DFT results

Formula	Symmetry	System	observed	Theory	Remark	Result
PtAuSn6	R-3	-	-	LDA	-	average DOS within approximately ±0.2 eV of the Fermi level 0.424 states/eV per atom
ordered In0.75Al0.25P0.75As0.25	Pm	-	-	r²SCAN	-	average As-site bond length (4 nearest neighbors) 2.569 Å
CoPtIr2Ge2Si6	Pm	-1% (001) biaxial strain	-	r2SCAN+SOC	-	calculated band-gap energy 0.00 eV
CuAuAgIn	Pmm2	-	-	SOGGA11	-	V/N 17.8 Å³/atom
FrRb2TaTe4	I-42m	ordered, space group I222	-	PET-MAD-S 1.6 (machine-learned potential)	-	E − E(I-42m ordering) -0.395 meV atom⁻¹
Fe6BSi2	P-62m	+3% (0001) biaxial strain	-	WC	-	calculated band-gap energy 0.00 eV
Ag4IrCu3	C2/m	-	-	SevenNet-0 (machine-learned potential)	-	shear modulus (VRH average) 31.38 GPa; Hill Young's modulus EH 86.43 GPa; Poisson's ratio from the Hill-averaged bulk and shear moduli 0.377; longitudinal wave velocity of the polycrystalline aggregate 3.823 km/s; polycrystalline shear wave velocity 1.697 km/s; Debye temperature derived from elastic moduli 228.6 K
Ti4MoCo3	P4/mmm	-	-	PET-OMat-S (machine-learned potential)	-	heat of formation -0.32 eV/atom
stannite Ag2ZnSiSe4	I-42m	-	-	HSE12s	-	calculated band-gap energy 1.53 eV
Ti2Fe2Rh2GaAl	P-4m2	-	-	HISS	-	calculated band-gap energy 1.60 eV
EuAuZn2Ge	I4mm	-	-	PBEsol+SOC	-	largest local magnetic moment (spin contribution) 6.443 Bohr magnetons; magnitude of the largest atomic orbital magnetic moment 0.479 Bohr magnetons
ordered In2.5Ga0.5AlNP3	Cm	ε_[001] = +1%, uniaxial	-	vdW-DF2	-	calculated band-gap energy 0.00 eV
Au2In2Bi	P-3m1	-	-	PET-OMAD-S (machine-learned potential)	-	V/N 24.4 Å³/atom
MnFeCo3Ni3	Cccm	-	-	GGA-PBEsol	-	net magnetic moment μ 1.37 Bohr magnetons per atom
IrPb	P63/mmc	-	a = 3.993, c = 5.566 Å (NiAs type, 298 K)	r²SCAN	-	unit-cell parameter a 4.149 Å; lattice parameter c 5.663 Å; ρ 15.71 g/cc; average nearest-neighbor distance 2.782 Å
SnGe11Si2	R3m	at 6 GPa	-	GW (G0W0 from HSE06)	doubtful	calculated band-gap energy 0.47 eV
rhombohedral P	-	-3% (0001) biaxial strain	unstrained P (white, I-43m): refractive index = 2.144 (at 589 nm, 298 K)	rev-vdW-DF2	-	589 nm reflectivity 57.91 %; RI at 589 nm 4.547; imaginary refractive index (589 nm) 3.528; RI at 193 nm 1.064; imaginary refractive index (193 nm) 3.094
Cu3NbS4	P-43m	on the lattice of Cu3VS4	-	GW (G0W0 from HSE06)	-	calculated Eg (direct) 3.151 eV
BaRuPF	P4/nmm	-	-	HSEsol	-	calculated band-gap energy 0.00 eV
SrAu3Ni2	P6/mmm	-	-	LDA	-	calculated band-gap energy 0.00 eV
Ir3NiSi2	Ibam	-	-	r²SCAN	-	heat of formation -0.53 eV/atom
InF3	R-3c	+1.5% (0001) biaxial strain	unstrained InF3 (R-3c): band gap = 8.2 eV	GGA-PBEsol	-	calculated band-gap energy 4.11 eV
Sc4Sb2Se9	Cm	-	-	PET-OMAD-S+D3(BJ) (machine-learned potential)	-	shear modulus (VRH average) 28.98 GPa; Hill Young's modulus EH 71.94 GPa; Poisson's ratio from the Hill-averaged bulk and shear moduli 0.241
La2Nb2SiO9	C2/m	-	-	GGA-PBEsol	-	calculated band-gap energy 0.24 eV
Ca2LaInS4	Imma	Imma site ordering, fraction of unlike pairs = 46%	-	r²SCAN	-	V/N 25.6 Å³/atom
ordered RbCu3Sn0.5Ge0.5	R3m	-	-	r²SCAN	-	ρ 5.670 g/cc; average nearest-neighbor distance 2.595 Å; unit-cell parameter a 6.553 Å; lattice parameter c 17.57 Å; d_avg (Cu site to first-shell neighbours) 2.506 Å
rocksalt CdS	-	+2.4% (111) biaxial strain	unstrained CdS (phase not stated): band gap = 2.42 eV (direct, bulk)	HSE	-	calculated band-gap energy 1.15 eV
NiVO4	Imma	+2.4% (001) biaxial strain, out-of-plane dimension fixed	-	GAM	-	net magnetic moment μ 0.25 Bohr magnetons per atom
AgCo4	I4/m	+1.5% (001) biaxial strain	-	GGA-PBEsol	-	V/N 11.7 Å³/atom
LaAu2Zn2	I4/mmm	-	-	MS2	-	heat of formation -0.55 eV/atom
Be2Cd3SSe4	I-4m2	-1.5% (001) biaxial strain	-	HSE	-	strain perpendicular to the (001) plane 1.563 %
BeZnSi2As4	I-4	-	-	r²SCAN	-	V/N 20.2 Å³/atom